Calculated properties

compound & symmetry & system & theory & remark & result \\
\hline
Y2Ru3CoSi4 & P-4m2 & - & r2SCAN & - & unit-cell parameter a 4.081 Å; lattice parameter c 9.644 Å \\
VMn5Ga4(110) surface & P4/mmm & 8.0 Å thin film & LDA & doubtful & magnetic moment 1.0 μ_B/atom \\
Sr3NiAl3Ge2 & P31m & neutral Al_i, periodic cell with 27 atoms & r2SCAN & - & maximum host-atom displacement 0.779 Å \\
Y5SnTe4 & I4/m & neutral Sn_i, periodic cell with 30 atoms & WC & - & D(E) averaged from about 0.4 eV below to about 0.4 eV above E_F 0.411 states/eV per atom \\